First-principles data

| compound | symmetry | method | result | expt. |
|---|---|---|---|---|
| Ca6FeRh3O12 | R32 | r2SCAN+U | density 5.06 g/cm³; energy above competing phases 53 meV/atom | - |
| Hf3ZrC4 | Pm-3m | r2SCAN | density 11.08 g/cm³; energy above competing phases 4 meV/atom; cohesive energy 7.97 eV/atom; states at Fermi level 0.12 per eV per atom | - |
| Sc3Co2 | R-3 | r2SCAN | density 4.71 g/cm³; energy above competing phases 117 meV/atom; cohesive energy 4.43 eV/atom; states at Fermi level 0.58 per eV per atom | - |
| Mn5(TeO3)4Cl2 | P21/c | r2SCAN+U+rVV10 | density 4.88 g/cm³; energy above competing phases -18 meV/atom | - |
| YPt2In | Fm-3m | r2SCAN+rVV10 | density 12.94 g/cm³; cohesive energy 5.79 eV/atom; states at Fermi level 0.418 per eV per atom | - |
| Be2Si2AsP3 | C2 | r2SCAN | density 2.92 g/cm³; energy above competing phases 4 meV/atom; cohesive energy 4.15 eV/atom | - |
| BaAg2O2 | P-3m1 | r2SCAN | density 7.41 g/cm³; energy above competing phases 200 meV/atom; cohesive energy 3.79 eV/atom | - |
| ScRhGe | P-62m | r2SCAN+rVV10 | density 7.51 g/cm³; energy above competing phases -64 meV/atom; cohesive energy 5.77 eV/atom; states at Fermi level 0.33 per eV per atom | - |
| Na2CoSe2 | Ibam | r2SCAN | density 3.83 g/cm³; energy above competing phases -5 meV/atom; cohesive energy 3.30 eV/atom | - |
| Cu2GeSeS2 | Cmc21 | r2SCAN | density 4.91 g/cm³; energy above competing phases 16 meV/atom; cohesive energy 3.71 eV/atom | - |
| VAl | Cmmm | PBEsol | density 4.67 g/cm³; energy above competing phases 11 meV/atom; states at Fermi level 0.59 per eV per atom | - |
| Th2Mn2Co15 | R-3m | r2SCAN | density 9.66 g/cm³; energy above competing phases 6 meV/atom; cohesive energy 4.79 eV/atom; states at Fermi level 0.68 per eV per atom | - |
| Li3SbSe4 | I-42m | r2SCAN | density 3.76 g/cm³; energy above competing phases -3 meV/atom; cohesive energy 3.07 eV/atom | - |
| HfTiRu2 | Fm-3m | r2SCAN | density 11.35 g/cm³; energy above competing phases 35 meV/atom; cohesive energy 6.73 eV/atom; states at Fermi level 0.16 per eV per atom | - |
| Ca7Ge3N2 | Cmmm | r2SCAN | density 3.28 g/cm³; energy above competing phases -8 meV/atom; cohesive energy 3.84 eV/atom; states at Fermi level 0.16 per eV per atom | - |
| Fe5Ir | P-62m | r2SCAN | density 10.28 g/cm³; energy above competing phases 189 meV/atom; cohesive energy 5.01 eV/atom; states at Fermi level 0.62 per eV per atom | - |
| Nb6V3Ni3C2 | Imm2 | r2SCAN | density 7.91 g/cm³; energy above competing phases -6 meV/atom; cohesive energy 6.22 eV/atom; states at Fermi level 0.60 per eV per atom | - |
| Fe2Co2Al | R-3m | r2SCAN+rVV10 | density 7.40 g/cm³; energy above competing phases 42 meV/atom; cohesive energy 4.99 eV/atom; states at Fermi level 0.40 per eV per atom | - |
| ZrSnTe | P4/nmm | r2SCAN | density 7.60 g/cm³; energy above competing phases -31 meV/atom; cohesive energy 4.50 eV/atom; states at Fermi level 0.22 per eV per atom | density 7.826 g/cm³ (tetragonal, calculated from X-ray cell) |
| Li5TlCl8 | Cmmm | r2SCAN | density 3.06 g/cm³; energy above competing phases 6 meV/atom; cohesive energy 3.18 eV/atom | - |
| MnNi3Ge2 | P63/mmc | r2SCAN | density 8.41 g/cm³; energy above competing phases 29 meV/atom; cohesive energy 4.43 eV/atom; states at Fermi level 0.56 per eV per atom | - |
| NiRh5Zn6 | Immm | r2SCAN | density 10.24 g/cm³; energy above competing phases 0 meV/atom; cohesive energy 3.80 eV/atom; states at Fermi level 0.44 per eV per atom | - |
| Ca4NH5 | Immm | r2SCAN+rVV10 | density 2.00 g/cm³; energy above competing phases 60 meV/atom; cohesive energy 3.29 eV/atom | - |
| MgGaAlTe4 | I-4 | r2SCAN+rVV10 | density 4.68 g/cm³; energy above competing phases 0 meV/atom; cohesive energy 3.29 eV/atom | - |